First-principles data

| formula | system | theory | remark | result |
|---|---|---|---|---|
| gaseous ZrCl2(NMe2)2⁻ | doublet, anion of: dichlorobis(dimethylamido)zirconium | ωB97X-D3(BJ) | - | centre-to-ligand Zr–Cl distance 2.492 angstrom; centre-to-ligand Zr–N distance 2.062 angstrom; Cl–Zr–Cl interatomic angle 132 °; ∠Cl–Zr–N 100 °; N–Zr–N interatomic angle 128 ° |
| ligand-exchange intermediate for ZrCl$_4$(g) + AlI$_3$(g) → ZrCl$_3$I(g) + AlClI$_2$(g) | singlet, both breaking and forming bonds present | ωB97X-D3(BJ) | - | scissile Zr–Cl bond distance 2.62 angstrom; Mayer bond order of the reaction's scissile Zr–Cl bond 0.52; scissile Al–I bond distance 2.60 angstrom; Mayer bond order of the reaction's scissile Al–I bond 0.67; Zr-I bond distance (bond that forms during the reaction) 2.84 angstrom; Mayer bond order (MBO) of the Zr–I bond created during the reaction 0.73 |
| gaseous ZrCl4(NHMe2)⁻ | doublet, anion of: tetrachloro(dimethylamine)zirconium | ωB97X-D3(BJ) | - | centre-to-ligand Zr–Cl distance 2.466 angstrom; R_Zr–N 2.451 angstrom; smallest Cl–Zr–Cl valence angle 94 °; maximum bond angle θ(Cl-Zr-Cl) 129 °; θ$_{min}$(Cl–Zr–N) 80 °; maximum Cl–Zr–N valence angle 175 ° |
| the product complex of the gas-phase silylation ZrCl4 + SiH2Cl2 → Zr(SiHCl2)Cl3 + HCl | singlet | ωB97X-D3(BJ) | - | scissile Zr–Cl bond distance 2.79 angstrom; Mayer bond order of the reaction's scissile Zr–Cl bond 0.35; scissile H–Si bond distance 2.84 angstrom; Mayer bond order of the reaction's scissile H–Si bond 0.00; Zr-Si bond distance (bond that forms during the reaction) 2.67 angstrom; Mayer bond order (MBO) of the Zr–Si bond created during the reaction 0.76 |
| gaseous ZrCl4 | name: zirconium tetrachloride | ωB97X-D3(BJ) | - | centre-to-ligand Zr–Cl distance 2.312 angstrom; smallest Cl–Zr–Cl valence angle 109 °; maximum bond angle θ(Cl-Zr-Cl) 110 ° |
| gaseous ZrCl3(OtBu)⁺ | doublet, cation of: (tert-butoxo)trichlorozirconium | ωB97X-D3(BJ) | - | centre-to-ligand Zr–Cl distance 2.296 angstrom; R_Zr–O 2.016 angstrom; smallest Cl–Zr–Cl valence angle 112 °; maximum bond angle θ(Cl-Zr-Cl) 113 °; θ$_{min}$(Cl–Zr–O) 102 °; maximum Cl–Zr–O valence angle 108 ° |
| gaseous ZrCl(OH)3⁻ | doublet, anion of: chlorotrihydroxozirconium | ωB97X-D3(BJ) | the ion is at best metastable | R_Zr–Cl 2.567 angstrom; shortest center-to-ligand Zr-O distance 1.998 angstrom; largest Zr–O separation between centre and ligand 2.028 angstrom; θ$_{min}$(Cl–Zr–O) 86 °; maximum Cl–Zr–O valence angle 159 °; smallest O–Zr–O valence angle 99 ° |
| gaseous ZrClBr3⁻ | doublet, anion of: tribromochlorozirconium | ωB97X-D3(BJ) | - | R_Zr–Cl 2.408 angstrom; centre-to-ligand Zr–Br distance 2.565 angstrom; smallest Br–Zr–Br valence angle 102 °; maximum bond angle θ(Br-Zr-Br) 125 °; θ$_{min}$(Br–Zr–Cl) 102 °; maximum Br–Zr–Cl valence angle 126 ° |